one He atom on free-standing graphene with a trivacancy / r2SCAN+rVV10 / ΔZPE at the permeation transition state relative to the gas phase: 0.087 eV